Computed values

r2SCAN-D4//ωB97X-D3(BJ) gives the gas-phase dissociative electron attachment e⁻ + AlMe2(tBu) → AlMe(tBu) + CH3⁻ (remark: not checked against measurements) a thermochemical threshold energy at 0 K of 3.36 eV.
r2SCAN+rVV10 gives the reaction C6H6N* + H* → aniline at a full inhibitor layer of aniline (bound by aniline + OH* → C6H6N* + H2O; 2.7 per nm²) on amorphous TiO2 film surface with an areal OH density of 4.1/nm² (A = 1.46 nm² per cell) (remark: one patch of a glass that a learned potential made) a Bader charge of the reacting Ti atom at the transition state of 2.28 e, a Bader charge of the reacting O atom at the transition state of -1.23 e, a Bader charge of the reacting H atom at the transition state of 0.59 e and a Bader charge of the reacting N atom at the transition state of -1.26 e.